First-principles data

formula; space group; functional; result
CuAuZn4; C2/m; r2SCAN meta-GGA; "states at the Fermi level per eV per atom of its element (Cu 3d) 0.053; states at the Fermi level per eV per atom of its element (Au 5d) 0.044; states at the Fermi level per eV per atom of its element (Zn 3d) 0.005"
scheelite-type lutetium(III) phosphate; -; r2SCAN meta-GGA; "field gradient Vzz (O) 10.1 ×10²¹ V/m²; field gradient's asymmetry (O) 0.46; quadrupole coupling size (O) 6.27 MHz; highest NQR line (O) 1.81 MHz"